Calculated properties

[PBEsol] L10 AuCu, Co at the Cu position (CoCu), substitution level 1/16 (remark: doubtful): energy of substitution = 0.96 eV
[SOGGA] NbNi4P2 (P4_2/mnm), (001) surface, slab thickness = 7.0 Å (remark: doubtful: it includes the strain energy of another functional's geometry): surface energy γ = 2.49 J/m^2
[PBEsol] Hf2FeCu (Fm-3m), neutral Hf-on-Fe antisite, 32-atom cell, from the pure elements: formation energy E_f = 2.24 eV
[r2SCAN] Sr2PdIn2 (C2/m), (010) surface, slab thickness = 8.8 Å: work function φ = 3.13 eV
[OFR2] CaCu4In (F-43m): DOS near EF (about ±0.4 eV) = 0.433 states/eV per atom
[r2SCAN] Hf12TiAl3 (P4/mmm), In substituting for Al (site 1 of 2), 1 in 6: DOS near EF (about ±0.4 eV) = 0.934 states/eV per atom
[r2SCAN] WMo2Al (P4_2/mmc), neutral Mo vacancy (VMo), supercell size: 32 atoms, reference: pure elements: formation energy E_f = 3.78 eV
[HSE06] Cd4HgSeTe4 (Cm), (010) surface, slab thickness = 6.8 Å: calculated VBM–CBM gap = 2.06 eV
[HSE06] MnFe2Pt (I4/mmm) (remark: not the ground state): DOS near EF (about ±0.2 eV) = 0.454 states/eV per atom, spin polarization near the Fermi level = -53.66 %, maximum atom-resolved spin moment = 3.914 μ_B
[PBEsol+DMFT] hexagonal CrSi2, Mn at the Si position (MnSi), substitution level 1/18: largest paramagnetic-state d-shell local moment at long times = 3.555 μ_B, maximum equal-time d-shell moment = 3.763 μ_B
[optB88-vdW] BaAlGeF (P4/nmm), neutral Cu interstitial, 32-atom cell, from the pure elements (remark: doubtful: it includes the strain energy of another functional's geometry): formation energy E_f = 1.95 eV
[HSE06] Cu4In2SnSb (Pm): V/N = 18.4 Å^3/atom
[HSE06] Pd9CuIn2 (P4/mmm): DOS near EF (about ±0.4 eV) = 0.547 states/eV per atom
[HSE12] GaAlS3 (R32): calculated maximum bandgap in the neighbourhood of the Fermi energy = 2.669 eV, calculated energy of the lowest unoccupied state relative to the highest occupied state = 2.669 eV
[r2SCAN] Y6CSe3S2 (C2/m), (010) surface, slab thickness = 11.6 Å: average distance from each atom to its closest neighbor = 2.627 Å, geometric slab thickness excluding atomic radii = 10.09 Å, minimum nearest-neighbour distance = 2.389 Å
[r2SCAN] Pt6Al8Si (R-3): DOS near EF (about ±0.4 eV) = 0.170 states/eV per atom, arithmetic mean of the Voigt and Reuss shear moduli = 88.12 GPa, modulus of elasticity (Hill average) = 225.9 GPa, elastic tensor component C11 = 278.5 GPa, elastic tensor component C12 = 125.0 GPa, elastic tensor component C13 = 108.3 GPa
[PBEsol+SOC] trirutile MgTa2O6, Cd at the Ta position (CdTa), substitution level 1/8 (remark: doubtful: the moment doesn't fit the electron count, so bands are partly filled on this k-mesh): net magnetic moment of the simulation cell (spin only) = 2.026 μ_B, maximum atom-resolved spin moment = 0.251 μ_B, largest single-atom μ_orb (magnitude) = 0.019 μ_B
[r2SCAN] BaBi5 (Immm), (100) surface, slab thickness = 7.6 Å (remark: doubtful: the cell's symmetry or starting geometry may have kept it from a lower structure): surface energy γ = 0.37 J/m^2
[r2SCAN] Pd2AuBi4 (R-3m), (10-11) surface, 3.9 Å film: work function φ = 4.22 eV
[HSE06] Ti4InGeN2 (P-6m2): calculated VBM–CBM gap = 0.00 eV
[HSE06] La2ZnCrO6 (R-3), Ga at the Zn position (GaZn), substitution level 1/4: calculated energy of the lowest unoccupied state relative to the highest occupied state = 1.546 eV, net magnetic moment of the simulation cell (spin only) = 9 μ_B, maximum atom-resolved spin moment = 2.790 μ_B
[r2SCAN] Mg2Pb3Se3TeS (Imm2): average distance between S and its 6 nearest neighbours = 2.941 Å
[r2SCAN] Sr2Bi3 (Pnna): DOS near EF (about ±0.4 eV) = 0.280 states/eV per atom
[r2SCAN] CaVAs2O8 (C2/m), (100) surface, slab thickness = 4.0 Å (remark: doubtful: it includes the strain energy of another functional's geometry): surface energy γ = 1.57 J/m^2